crystal & symmetry & case & theory & remark & result \\
\hline
hexagonal Sb2Te & P-3m1, #164 & In substitutional on Sb (site 2 of 3), on 1 of 24 sublattice sites & r2SCAN+rVV10 & - & energy of substitution -0.68 eV \\
chalcopyrite zinc silicon arsenide & I-42d, #122 & Fe substitutional on Si, on 1 of 8 sublattice sites & DFT-PBEsol & doubtful: the moment doesn't fit the electron count, so bands are partly filled on this k-mesh & computed HOMO-LUMO gap 0.000 eV \\
CoAs2O6 (10-11) & P-31m, #162 & 12.1 Å slab & r2SCAN+rVV10 & not the ground state & largest on-site spin moment 2.692 Bohr magnetons \\
AuIrV3Nb3 & R3, #146 & - & DFT-PBEsol & - & polycrystalline longitudinal sound velocity 5.601 km/s; vt (polycrystal) 2.909 km/s; Debye temperature derived from elastic moduli 390.3 K \\
K2VBr6 & C2/m & (110) surface, 11.7 Å film & vdW-DF2 & - & magnetization M 0.11 Bohr magnetons per atom \\
Hf2Si & P-62m & (10-10) surface, 12.5 Å film & DFT-r2SCAN & - & average nearest-neighbor distance ⟨dNN⟩ 2.713 Å; slab thickness between the outermost nuclei 10.91 Å; minimum interatomic distance 2.644 Å \\
MnBa2B2O6 (010) & C2/m, #12 & 8.0 Å slab & DFT-HSE06 & not the ground state & largest on-site spin moment 4.405 Bohr magnetons \\
VSnGe & P3212 & - & DFT-HSE06 & - & bulk elastic modulus 119 GPa \\
GaPdRu2Sc4 & R-3m, #166 & Ir substitutional on Ru, on 1 of 8 sublattice sites & DFT-HSE06 & - & density of states N(E) averaged over approximately EF ± 0.4 eV 0.346 states/eV per atom \\
CrMoW (11-20) & P3m1, #156 & 4.3 Å slab & DFT-r2SCAN & - & average nearest-neighbor distance ⟨dNN⟩ 2.439 Å; slab thickness between the outermost nuclei 2.195 Å; minimum interatomic distance 2.397 Å \\
CsTe2O6 & Fd-3m, #227 & neutral Te self-interstitial, relative to the pure elements, supercell of 36 atoms & DFT-PBEsol & - & formation energy 2.21 eV \\
NbTi4N4 (100) & I4/m, #87 & 13.3 Å slab & r2SCAN+rVV10 & - & specific surface energy 2.73 J/m^2 \\
BaSrAg2P2 & P-3m1 & neutral Sr vacancy, 24-atom cell & DFT-HSE06 & - & computed largest eigenvalue gap in the neighborhood of the Fermi level 0.733 eV; computed HOMO-LUMO gap 0.000 eV \\
ordered In0.625Ga0.375As & P3m1, #156 & neutral antisite Ga on the In sublattice (site 3 of 3), relative to the pure elements, supercell of 32 atoms & r2SCAN+rVV10 & doubtful: it includes the strain energy of another functional's geometry & formation energy -0.03 eV \\
TiHfGe & P31m, #157 & Zr substitutional on Hf, on 1 of 9 sublattice sites & r2SCAN+SOC & - & density of states N(E) averaged over approximately EF ± 0.4 eV 0.583 states/eV per atom \\
Pd3Sc3Mg2 & P6_3/mcm, #193 & - & DFT-r2SCAN & - & lattice parameter a 7.933 Å; c 5.509 Å \\
Ag4SrGe2 (100) & Cmmm, #65 & 8.8 Å slab & DFT-r2SCAN & - & average nearest-neighbor distance ⟨dNN⟩ 2.664 Å; slab thickness between the outermost nuclei 6.659 Å; minimum interatomic distance 2.414 Å \\
PbCuYbSe3 & Cmcm, #63 & - & DFT-r2SCAN & - & lattice parameter a 4.005 Å; b-axis length 13.62 Å; c 10.64 Å \\
MnSn & P6/mmm & (10-10) surface, 7.7 Å film & DFT-HSE06 & doubtful: it includes the strain energy of another functional's geometry & specific surface energy 0.56 J/m^2 \\
ZrTeSe4 & C2/m & sheet, 1 layer & r2SCAN+D3(BJ) & - & formation enthalpy -0.68 eV per atom \\
MnLaSbO6 (11-20) & P312, #149 & 5.1 Å slab & TASK & - & magnetization M 0.33 Bohr magnetons per atom \\
ordered InSe0.5S0.5 (110) & Pmn2_1, #31 & 11.4 Å slab & PBEsol+D3(BJ) & doubtful: it includes the strain energy of another functional's geometry & specific surface energy 0.99 J/m^2 \\
ordered Rb0.75K0.25H & Pm-3m, #221 & neutral K monovacancy, relative to the pure elements, supercell of 32 atoms & DFT (LDA) & doubtful: it includes the strain energy of another functional's geometry & formation energy 2.85 eV \\
BaPdCuGa & R3m & - & DFT-HSE06 & - & density of states N(E) averaged over approximately EF ± 0.2 eV 0.492 states/eV per atom; avg. Fermi velocity vF 6.271 10⁵ m/s \\